r²SCAN on r²SCAN+rVV10 geometries predicts that a surface N atom (bonded to 2 Si, and to Hf of the adsorbate; 1.5 Å below the adsorbate-free surface's top heavy atom) beside the adsorbed product of the step Hf-N-H* + AlMe3 → Hf-N-AlMe2* + CH4 (earlier: HfCl4 binds at N-H and loses Cl as HCl, then NH3 replaces the grafted group's Cl with NH2, releasing HCl (three times)) on Si3N4(0001) (β phase, NH2: 6.0 nm⁻², NH: 6.0 nm⁻²) (coverage 0.67 per nm²) (remark: the product may have lower forms) has a ground-state partial charge on N from Bader analysis of -2.18 e and a N Bader charge (core-hole state, incl. hole charge) of -1.64 e.